First-principles data

| compound | space group | system | functional | remark | result |
|---|---|---|---|---|---|
| rhombohedral RePbF<sub>6</sub> | R-3, No. 148 | - | DFT (r2SCAN) | doubtful: it relaxed to a cell whose proportions differ from the given one's by over 8% | direction-averaged hole mass m<sub>h</sub> (harmonic mean) 2.626 m_0; max. atomic spin moment m<sub>s</sub> 1.776 μB |
| trigonal NbTaBaF<sub>6</sub> | P312, No. 149 | - | DFT (LDA) | - | direction-averaged hole mass m<sub>h</sub> (harmonic mean) 0.295 m_0; BaTa<sub>2</sub>F<sub>6</sub>–BaNb<sub>2</sub>F<sub>6</sub> mixing energy (P-31m endmembers as reference) -1.493 meV/atom |
| rhombohedral ZnRb<sub>4</sub>P<sub>2</sub> | R-3m, No. 166 | - | BEEF-vdW | - | direction-averaged hole mass m<sub>h</sub> (harmonic mean) 2.235 m_0 |
| NaCl-type CsF | - | +1.6% strain along [001], no Poisson relaxation | rSCAN | - | direction-averaged hole mass m<sub>h</sub> (harmonic mean) 1.973 m_0; strain energy E<sub>s</sub> 1.843 meV/atom; uniaxial normal stress (compression negative) 0.737 GPa |
| CsCN | Pmmn | - | optB88-vdW | doubtful | direction-averaged hole mass m<sub>h</sub> (harmonic mean) 1.997 m_0 |
| In₂GaAlSbP₃ | Pm | - | DFT (PBEsol) | - | direction-averaged hole mass m<sub>h</sub> (harmonic mean) 0.164 m_0; Voigt–Reuss–Hill shear modulus 33.69 GPa; Young's modulus E in the Hill approximation 86.55 GPa; maximum phonon frequency at Γ (simulation cell) 400.1 cm⁻¹; Ga<sub>3</sub>AlSbP<sub>3</sub>–In<sub>3</sub>AlSbP<sub>3</sub> mixing energy (Pm endmembers as reference) -21.26 meV/atom; Poisson's ratio (Voigt–Reuss–Hill average) 0.284 |
| CaGaH5 | F-43m | - | TASK | doubtful | direction-averaged hole mass m<sub>h</sub> (harmonic mean) 0.563 m_0 |
| monoclinic Ca<sub>4</sub>Si<sub>2</sub>Se<sub>7</sub>S | Pm, No. 6 | - | r²SCAN+D3(BJ) | - | direction-averaged hole mass m<sub>h</sub> (harmonic mean) 0.883 m_0 |
| monoclinic Hg<sub>3</sub>TeS<sub>2</sub> | C2, No. 5 | - | optB88-vdW | - | direction-averaged hole mass m<sub>h</sub> (harmonic mean) 1.146 m_0 |
| MgHg3Se4 | I-42m | - | DFT (r2SCAN) | - | direction-averaged hole mass m<sub>h</sub> (harmonic mean) 0.106 m_0 |
| RbCdIrI3BrCl2 | P1 | - | DFT (r2SCAN) | doubtful | direction-averaged hole mass m<sub>h</sub> (harmonic mean) 1.971 m_0 |
| monoclinic Pt<sub>2</sub>ZrS<sub>2</sub>Se<sub>4</sub> | C2/m, No. 12 | - | rVV10 | - | direction-averaged hole mass m<sub>h</sub> (harmonic mean) 0.609 m_0 |